LDA (VWN) gives TiN (I4/mmm) a D(E) averaged from about 0.2 eV below to about 0.2 eV above EF of 0.648 states/eV per atom, a mean carrier speed at the Fermi energy of 3.629 10⁵ m/s and a largest single-site spin moment (m_max) of 0.000 μ_B.
WC predicts that NaCl-type yttrium monoantimonide has a D(E) averaged from about 0.2 eV below to about 0.2 eV above EF of 0.146 states/eV per atom, an isotropically averaged Drude plasma energy of 2.513 eV and a direction-averaged ρλ of 55.86 10⁻¹⁶ Ω m².
GGA-PBE gives TaVSe₄ (Cmmm) (+1.5% uniaxial strain along [001], other dimensions held) a D(E) averaged from about 0.2 eV below to about 0.2 eV above EF of 0.687 states/eV per atom, a spin polarization near the Fermi level of 75.83 %, a largest single-site spin moment (m_max) of 1.647 μ_B, an elastic strain energy of 1.275 meV per atom and a uniaxial stress (+ tensile, − compressive) of 1.400 GPa.
LDA predicts that H₂TaNbS₆ (R3) has a D(E) averaged from about 0.2 eV below to about 0.2 eV above EF of 0.246 states/eV per atom.
r²SCAN predicts that ZrMoN₂ (P-6m2) has a D(E) averaged from about 0.2 eV below to about 0.2 eV above EF of 0.447 states/eV per atom.
GGA-PBEsol predicts that HgCu4S3Se2 (Cm) has a D(E) averaged from about 0.2 eV below to about 0.2 eV above EF of 0.764 states/eV per atom.
GGA-PBEsol predicts that dhcp Al (P63/mmc) (started as P63/mmc) has a D(E) averaged from about 0.2 eV below to about 0.2 eV above EF of 0.404 states/eV per atom, a Voigt–Reuss–Hill shear modulus of 30.84 GPa, a Hill-averaged Young's modulus of 82.20 GPa and an energy relative to the face-centred cubic (fcc) structure of 14.36 meV per atom. In experiments on Al (Fm-3m), the shear modulus is 25 GPa (approximate) and the Young's modulus is 68 GPa.
GGA-PBE predicts that CoS (P63/mmc) (at 2 GPa) has a D(E) averaged from about 0.2 eV below to about 0.2 eV above EF of 0.840 states/eV per atom and a mean carrier speed at the Fermi energy of 2.865 10⁵ m/s.
LDA gives ZrHfSi2 (Pmmm) a D(E) averaged from about 0.2 eV below to about 0.2 eV above EF of 0.425 states/eV per atom and a mean carrier speed at the Fermi energy of 4.425 10⁵ m/s.
rev-vdW-DF2 predicts that WMoO₅ (I4mm) (at 10 GPa) has a D(E) averaged from about 0.2 eV below to about 0.2 eV above EF of 0.432 states/eV per atom.
r²SCAN gives ZrZn3 (I4/mmm) a D(E) averaged from about 0.2 eV below to about 0.2 eV above EF of 0.340 states/eV per atom.
r2SCAN+rVV10 predicts that Nb₂ZrCN₂ (P3m1) has a D(E) averaged from about 0.2 eV below to about 0.2 eV above EF of 0.427 states/eV per atom.
GGA-PBEsol predicts that Ti₄C₃N (Pm-3m) has a D(E) averaged from about 0.2 eV below to about 0.2 eV above EF of 0.219 states/eV per atom.
GGA-PBEsol predicts that CdSnS₂ (P4/mmm) (+3% uniaxial strain along [100]) has a D(E) averaged from about 0.2 eV below to about 0.2 eV above EF of 0.184 states/eV per atom, a mean carrier speed at the Fermi energy of 6.741 10⁵ m/s, an elastic strain energy of 3.283 meV per atom and a uniaxial stress (+ tensile, − compressive) of 1.748 GPa.
GGA-PBEsol predicts that FePd (Pm-3m) (on the lattice of CoFe) has a D(E) averaged from about 0.2 eV below to about 0.2 eV above EF of 1.326 states/eV per atom, a mean carrier speed at the Fermi energy of 3.173 10⁵ m/s, a spin polarization near the Fermi level of -72.09 %, a single-crystal elastic constant C11 of 324.8 GPa, a single-crystal elastic constant C12 of 494.4 GPa and a single-crystal elastic constant C44 of 192.7 GPa.
GGA-PBEsol gives Cu₂AgPt (R-3m) (on the lattice of NiAgCu2) a D(E) averaged from about 0.2 eV below to about 0.2 eV above EF of 0.300 states/eV per atom, a mean carrier speed at the Fermi energy of 9.682 10⁵ m/s, an isotropically averaged Drude plasma energy of 7.789 eV, a Drude ħω_p (ab-plane component) of 8.172 eV, a Drude plasma frequency for light polarized along c of 6.960 eV and a direction-averaged ρλ of 7.955 10⁻¹⁶ Ω m².
PBEsol+SOC gives Sr (strontium) (Im-3m) (+0.8% biaxial strain in the (001) plane) a D(E) averaged from about 0.2 eV below to about 0.2 eV above EF of 1.148 states/eV per atom.
GGA-PBE gives HfMoP₂ (P-3m1) (+3.6% uniaxial strain along [11-20], other dimensions held) a D(E) averaged from about 0.2 eV below to about 0.2 eV above EF of 0.447 states/eV per atom, an elastic strain energy of 14.85 meV per atom and a uniaxial stress (+ tensile, − compressive) of 8.112 GPa.
GGA-PBEsol gives Mn3Fe5 (Cmm2) (at 3 GPa) a D(E) averaged from about 0.2 eV below to about 0.2 eV above EF of 1.291 states/eV per atom, a spin polarization near the Fermi level of 43.08 % and a largest single-site spin moment (m_max) of 2.139 μ_B.
GGA-PBEsol predicts that SnCo₃Nb₃GeSi₂ (Pm) (+2% uniaxial strain along [100]) has a D(E) averaged from about 0.2 eV below to about 0.2 eV above EF of 0.892 states/eV per atom, an elastic strain energy of 1.897 meV per atom and a uniaxial stress (+ tensile, − compressive) of 1.777 GPa.
MS2 gives Pd₃Mn₃AsP₂ (P-6) a D(E) averaged from about 0.2 eV below to about 0.2 eV above EF of 0.431 states/eV per atom, a spin polarization near the Fermi level of 2.09 % and a largest single-site spin moment (m_max) of 3.700 μ_B.
RPBE gives CoNiGeSi (P4mm) (-3% biaxial strain in the (100) plane) a D(E) averaged from about 0.2 eV below to about 0.2 eV above EF of 0.512 states/eV per atom and a mean carrier speed at the Fermi energy of 3.264 10⁵ m/s.
PBE+D4 gives Ga₃AsSb₂ (P3m1) (+3% biaxial strain in the (0001) plane) a D(E) averaged from about 0.2 eV below to about 0.2 eV above EF of 0.047 states/eV per atom.
WC gives Nb₂AsP (Imm2) (remark: doubtful) a D(E) averaged from about 0.2 eV below to about 0.2 eV above EF of 0.175 states/eV per atom.
r2SCAN+rVV10 predicts that 1T-vanadium(IV) telluride (P-3m1) has a D(E) averaged from about 0.2 eV below to about 0.2 eV above EF of 0.645 states/eV per atom, a mean carrier speed at the Fermi energy of 2.652 10⁵ m/s, a spin polarization near the Fermi level of 72.32 % and a largest single-site spin moment (m_max) of 1.509 μ_B.
r2SCAN+rVV10 predicts that Be (beryllium) (P6₃/mmc) has a D(E) averaged from about 0.2 eV below to about 0.2 eV above EF of 0.055 states/eV per atom, an isotropically averaged Drude plasma energy of 5.943 eV, a Drude ħω_p (ab-plane component) of 6.388 eV, a Drude plasma frequency for light polarized along c of 4.934 eV, a direction-averaged ρλ of 18.82 10⁻¹⁶ Ω m² and a basal-plane ρλ of 16.68 10⁻¹⁶ Ω m².
GGA-PBEsol predicts that RuCoGeSi (P4mm) has a D(E) averaged from about 0.2 eV below to about 0.2 eV above EF of 0.708 states/eV per atom and a mean carrier speed at the Fermi energy of 2.358 10⁵ m/s.
GGA-PBEsol gives AlAg₃Co₂ (P2/m) (on the lattice of Co2Ag3Cu) a D(E) averaged from about 0.2 eV below to about 0.2 eV above EF of 0.957 states/eV per atom, a spin polarization near the Fermi level of -66.57 % and a largest single-site spin moment (m_max) of 1.458 μ_B.
LDA predicts that Fe2PtNi (Pmmm) has a D(E) averaged from about 0.2 eV below to about 0.2 eV above EF of 0.831 states/eV per atom, a mean carrier speed at the Fermi energy of 3.075 10⁵ m/s, a spin polarization near the Fermi level of -7.82 % and a largest single-site spin moment (m_max) of 2.497 μ_B.
SCAN gives AlGaNP (Pmm2) (remark: doubtful) a D(E) averaged from about 0.2 eV below to about 0.2 eV above EF of 0.015 states/eV per atom.
GGA-PBEsol predicts that TlIn3SbBi3 (Amm2) has a D(E) averaged from about 0.2 eV below to about 0.2 eV above EF of 0.319 states/eV per atom.
GGA-PBEsol predicts that CoTiGe (P-62m) (+1.6% biaxial strain in the (0001) plane, other dimensions held) has a D(E) averaged from about 0.2 eV below to about 0.2 eV above EF of 0.830 states/eV per atom, a spin polarization near the Fermi level of 12.56 %, a largest single-site spin moment (m_max) of 0.293 μ_B and an average in-plane stress (σxx + σyy)/2 (tensile > 0) of 5.807 GPa.